Calculated properties

a-Si:H with 10 at.% H (H$_{12}$Si$_{108}$ model), reaction Si-H + CH3OH → Si-OCH3 + H2 of one molecule with one Si-H bond, at one representative 1.5 Å bond, attacked Si with bond lengths Si–H 1.50 Å and Si–Si 2.33, 2.35 and 2.48 Å, leaving H bonded to 1 Si by r2SCAN+rVV10 (remark: this method missed its lab check on reaction energies; a learned potential made the glass; some cells of the glass have a lower form) => free energy of reaction (each gas at 1 bar, with the by-product removed to the gas, 25 °C) 0.06 eV, free energy of reaction (each gas at 1 bar, with the by-product removed to the gas, 400 °C) 0.31 eV, free energy of reaction (each gas at 1 bar, with the by-product removed to the gas, 900 °C) 0.60 eV
Si dangling bond (backed by two Si and one O) with Sb in place of the Si near the interface of SiO2 on Si0.75Ge0.25(001) strained to Si, within Si$_{0.75}$Ge$_{0.25}$, 0.8 Å from interface no. 2 by DFT-r2SCAN (remark: one site in one model; shallow levels aren't counted) => stable charge across the gap of Si0.75Ge0.25 0.00 e